According to r2SCAN, Sn4Al2Sr3 in C2/m has a smallest interatomic separation of 2.736 Å. According to r2SCAN, AuBaO2 in C2/m has a smallest interatomic separation of 2.018 Å. At the r2SCAN level, Au2Cu8Si in C2/m shows a smallest interatomic separation of 2.469 Å. At the PBEsol level, the (11-20) surface of MnFeCoNi in P3m1 (4.9 Å film) shows a smallest interatomic separation of 2.297 Å.